{"formula": "gas-phase dissociative ionization e⁻ + Ga(O)Me → GaMe⁺ + O + 2 e⁻", "xc": "B2GP-PLYP-D3(BJ)//ωB97X-D3(BJ)", "remark": "not checked against measurements", "thermochemical threshold energy at 0 K [eV]": 12.24}
{"formula": "fragmentation of gaseous ZrCl₃(OSiH₃) into ZrCl₃ and SiH₃O⁻ upon electron capture", "xc": "PBE0-D3(BJ)//ωB97X-D3(BJ)", "remark": "not checked against measurements", "thermochemical threshold energy at 0 K [eV]": 2.49}
{"formula": "gas-phase dipolar dissociation e⁻ + BCl(NH₃) → BCl⁻ + NH₃⁺ + e⁻", "xc": "r²SCAN-D4//ωB97X-D3(BJ)", "remark": "not checked against measurements", "thermochemical threshold energy at 0 K [eV]": 10.09}
{"formula": "gas-phase dissociative electron attachment e⁻ + TiCl2(OtBu) → TiCl(OtBu)⁻ + Cl", "xc": "B2GP-PLYP-D3(BJ)//ωB97X-D3(BJ)", "remark": "not checked against measurements; spin-contaminated", "thermochemical threshold energy at 0 K [eV]": 3.99}
{"formula": "CH₂Cl + I⁺ + 2e⁻ channel in the electron ionization of gas-phase CH₂ClI", "xc": "PBE0-D3(BJ)//ωB97X-D3(BJ)", "thermochemical threshold energy at 0 K [eV]": 12.42}
{"formula": "the gas-phase ion-pair formation e⁻ + Al(iPr)Cl2 → Al(iPr)Cl⁺ + Cl⁻ + e⁻", "xc": "r²SCAN-D4//ωB97X-D3(BJ)", "remark": "not checked against measurements", "thermochemical threshold energy at 0 K [eV]": 8.29}
{"formula": "SH + O⁻ channel of DEA to gaseous S(O)H", "xc": "r²SCAN-D4//ωB97X-D3(BJ)", "remark": "not checked against measurements", "thermochemical threshold energy at 0 K [eV]": 2.89}
{"formula": "gas-phase dissociative electron attachment e⁻ + BH2(NEt2) → BH2 + NEt2⁻", "xc": "CCSD(T)//ωB97X-D3(BJ)", "remark": "not checked against measurements", "thermochemical threshold energy at 0 K [eV]": 4.89}
{"formula": "gas-phase EI fragmentation pathway SiCl₂(PH₃) + e⁻ → [SiCl₂]⁺ + PH₃ + 2e⁻", "xc": "ωB97M-V//ωB97X-D3(BJ)", "remark": "not checked against measurements", "thermochemical threshold energy at 0 K [eV]": 9.88}
{"formula": "the gas-phase ion-pair formation e⁻ + GaMe3(C2H4) → GaMe3⁻ + C2H4⁺ + e⁻", "xc": "CCSD(T)//ωB97X-D3(BJ)", "remark": "not checked against measurements", "thermochemical threshold energy at 0 K [eV]": 10.80}
{"formula": "IrO₂Br + Br⁻ channel of DEA to gaseous IrO₂Br₂", "xc": "B2GP-PLYP-D3(BJ)//ωB97X-D3(BJ)", "remark": "not checked against measurements; spin-contaminated", "thermochemical threshold energy at 0 K [eV]": -2.69}
{"formula": "gas-phase ion-pair formation e⁻ + Mg(NEtMe)(OH) → Mg(NEtMe)⁺ (rearranged) + OH⁻ + e⁻", "xc": "r²SCAN-D4//ωB97X-D3(BJ)", "remark": "not checked against measurements", "thermochemical threshold energy at 0 K [eV]": 9.56}
{"formula": "fragmentation of gaseous Mg(O₂CH)₂ into Mg(O₂CH) and O₂CH⁻ upon electron capture", "xc": "CCSD(T)//ωB97X-D3(BJ)", "remark": "not checked against measurements", "thermochemical threshold energy at 0 K [eV]": 2.23}
{"formula": "formation of the SnF₃⁺/F⁻ ion pair in electron collisions with free SnF₄ molecules", "xc": "r²SCAN-D4//ωB97X-D3(BJ)", "remark": "not checked against measurements", "thermochemical threshold energy at 0 K [eV]": 11.38}
{"formula": "the gas-phase dissociative ionization e⁻ + NiPr2 → CH3CHNCH(CH3)2 + CH3⁺ + 2 e⁻", "case": "parent molecule: diisopropylaminyl radical", "xc": "B2GP-PLYP-D3(BJ)//ωB97X-D3(BJ)", "remark": "not checked against measurements", "thermochemical threshold energy at 0 K [eV]": 10.46}
{"formula": "gas-phase ion-pair process e⁻ + SiCl₂(NCO) → SiCl₂⁺ + NCO⁻ + e⁻", "xc": "PBE0-D3(BJ)//ωB97X-D3(BJ)", "remark": "not checked against measurements", "thermochemical threshold energy at 0 K [eV]": 9.35}